## InGaZnO$_4$ quenched into the amorphous state at 270 K ps⁻¹, O atom (bonded to 2 In and 1 Ga; 2.39 Å from the defect) at an O vacancy (charge 0; the missing O was bonded to 3 In and 1 Ga; nearest metals In at 1.5 Å, In at 2.1 Å, In at 2.4 Å, Ga at 2.8 Å and In at 3.7 Å)
HSE06 on r2SCAN geometries results
remark: such values missed their lab check; a learned potential made the glass
oxygen-17 quadrupolar coupling C_Q: 4.06 MHz